DFT results

HSE06+D3(BJ) predicts that C$_{22}$H$_{2}$F$_{10}$O$_{2}$Se$_{3}$ (space group P$\bar{1}$) (remark: doubtful: the cell isn't fully relaxed) has a bulk elastic modulus of 8 GPa.
PET-MAD-S 1.6 (machine-learned potential) gives the titanium molybdenum silicide Ti$_{3}$MoSi$_{2}$ (space group Fmm2) a bulk elastic modulus of 145 GPa.
PET-OMat-S (machine-learned potential) predicts that CoRuNi$_{2}$ intermetallic (space group Pm) has a bulk elastic modulus of 195 GPa.
DFT-LDA predicts that cubic NaTaO$_{3}$ has a bulk elastic modulus of 222 GPa.